First-principles data

alpha-cristobalite SiO2 (101) surface carrying 4.9 × 10¹⁴ single silanols/cm², band of the O-H stretch of weakly hydrogen-bonded OH bonded to Si (the lower in wavenumber of 2 such; one mode per cell) at the reacting site after the step O-H* + MoOCl4 → O-MoOCl3* + HCl, simulation cell of 1.6 nm² | rev-vdW-DF2 (remark: not checked against measurements; the product may have lower forms) | infrared intensity (per cell, field normal to the surface) 130 km/mol
Al2O3(0001) (α phase, bare surface), band of the C-H stretch of CH3 bonded to N (the highest in wavenumber of 3 such; one mode per cell) at the reacting site after the step SiMe3(NMe2) → SiMe3* + NMe2*, simulation cell of 1.4 nm² | GGA-PBEsol (remark: not checked against measurements; the product may have lower forms; rough, from few k-points) | infrared intensity (per cell, summed over both in-plane directions) 13 km/mol
(110)-oriented silicon with hydrogen surface termination outside the reaction site, band of the antisymmetric C-H stretch of CH3 bonded to Si (2 modes per cell) at the reacting site before the step SiH2CH3* → SiH* + CH4(g) (at two bonded surface atoms (Si-SiH2CH3 and Si-H)), simulation cell of 1.3 nm² | rev-vdW-DF2 (remark: not checked against measurements) | infrared intensity (per cell, field normal to the surface) 1.8 km/mol
NH2/NH-terminated β-Si3N4(0001) (6.0 NH2 nm⁻², 6.0 NH nm⁻²), band of the Si-N stretch of NH2 bonded to Si (mixed with the motion of the slab's own bonds; one mode per cell) at the reacting site after the step N-H* + Hf(NMe2)4 → N-Hf(NMe2)3* + HNMe2, simulation cell of 1.5 nm² | GGA-PBEsol (remark: not checked against measurements; the product may have lower forms; rough, from few k-points) | infrared intensity (per cell, summed over both in-plane directions) 170 km/mol
amorphous HfO2 slab bearing 6.7 F atoms per nm² of surface, band of the Hf-F stretch of F bonded to two Hf (mixed with the skeletal bend at Hf bonded to four F and three O; 2 modes per cell), simulation cell of 1.2 nm² | GGA-PBEsol (remark: not checked against measurements; one small patch, and a learned potential made the glass; less sure, as it couples to atoms that were held; rough, from few k-points) | infrared intensity (per cell, summed over both in-plane directions) 55 km/mol
hydroxylated rutile SnO2(110), with 4.7 terminal OH and 4.7 bridging OH per nm², band of the Sn-O stretch of OH bonded to Sn (mixed with the torsion of OH bonded to Sn; 6 modes per cell), simulation cell of 1.3 nm² | GGA-PBEsol (remark: not checked against measurements) | infrared intensity (per cell, field normal to the surface) 90 km/mol
H/diamond(111) (one H on each outermost C), band of the C-H stretch of CH bonded to three C (3 modes per cell) at the reacting site after the step C-H* + SiMe3(NMe2) → C-SiMe3* + HNMe2, simulation cell of 0.9 nm² | rev-vdW-DF2 (remark: not checked against measurements; the product may have lower forms) | infrared intensity (per cell, field normal to the surface) 0.0 km/mol